Calculated properties

Crystal & Symmetry & Case & Method & Surface energy [J/m2] \\
\hline
GaNbO$_4$ & C2/m, No. 12 & (010)-oriented surface & r²SCAN+rVV10 & 1.06 \\
SnBrF & P2$_1$2$_1$2$_1$, No. 19 & (012)-oriented surface & DFT-r2SCAN & 0.17 \\